| compound | space group | case | functional | lowest optical phonon at the zone centre (negative if imaginary) [cm⁻¹] |
|---|---|---|---|---|
| VCu3 | Pmmn | - | PBEsol | 103.3 |
| CsLiLaRuO6 | F-43m | - | MACE-MPA-0 (machine-learned potential) | -222.9 |
| Ni7Pd2 | P-31m | - | MACE-MPA-0 (machine-learned potential) | 100.5 |
| Hf2Cu2GeSiAs2 | P-4m2 | - | PET-OMat-S (machine-learned potential) | 74.38 |
| C4H12Br6O4Ta2 | P-1 | - | r²SCAN+D3(BJ) | 28.54 |
| Sn6PdSe2 | P-62m | - | PET-OMat-S (machine-learned potential) | -70.45 |
| LiYbSe2 | R-3m | - | HSE06 | 122.2 |
| GdPdSn | P-62m | - | r2SCAN | 85.06 |
| CuIn2SbSe2 | I-4m2 | - | MACE-MPA-0 (machine-learned potential) | 40.65 |
| MgAg2GeS4 | I-42m | - | PET-OMat-S (machine-learned potential) | 48.06 |
| Pt5Al6 | Immm | - | MACE-MPA-0 (machine-learned potential) | 25.70 |
| L10 NiFe | P4/mmm | +2.25% uniaxial strain along [110], other dimensions held | CHGNet 0.3.0 (machine-learned potential) | 126.0 |